We ran HSE06 hybrid DFT on PPt$_{5}$Ti in #123 and found that its calculated bandgap is 0.00 eV. When CTe2 in Pbcn (at 0.5 GPa) is calculated with HSE06+D3, the average volume per atom is 34.7 Å3/atom. When ordered Nb$_{0.75}$Ta$_{0.25}$Co in #123 is calculated with MS-PBEl (remark: doubtful), the spin polarisation of the electronic states near the Fermi level is 19.96 %. We ran HSE06 hybrid DFT on Li3AuS2 in R32 and found that its calculated E$_{g}$^dir is 4.126 eV. We ran PBEsol+DMFT on Co$_{6}$Cu in #12 and found that its largest long-lived d-shell local moment in the paramagnetic state is 0.889 Bohr magnetons, its instantaneous d-shell moment (maximum over sites) is 1.640 Bohr magnetons and its mass enhancement m*/m is 2.401. We ran GGA-PBEsol on OPSe in #139 and found that its average volume per atom is 14.6 Å3/atom. We ran GGA-PBEsol on CrCu$_{2}$Pd$_{5}$ in #139 (lattice parameters set to CrNi$_{5}$Cu$_{2}$ values) and found that its polycrystalline transverse sound velocity is 3.570 km/s and its elastic-constant Debye temperature T$_{D}$ is 543.7 K. When CoMoNbRu in #216 is calculated with PET-OMat-S (machine-learned potential), the compression modulus is 193 GPa.